wurtzite AlN in P63mc, O on N's site next to Sc on Al's site, charge +1; r2SCAN; ⟨q$_{Bader}$⟩ over 3 Al atoms at 2.4 Å from the defect centre 2.41 e; ⟨q$_{Bader}$⟩ over 3 N atoms at 2.6 Å from the defect centre -2.24 e; Q_N (Bader, single atom at r = 2.8 Å from the defect centre) -2.40 e; ⟨q$_{Bader}$⟩ over 4 N atoms at 3.2 Å from the defect centre -2.40 e; Q_Al (Bader, single atom at r = 3.3 Å from the defect centre) 2.40 e; ⟨q$_{Bader}$⟩ over 2 N atoms at 3.5 Å from the defect centre -2.40 e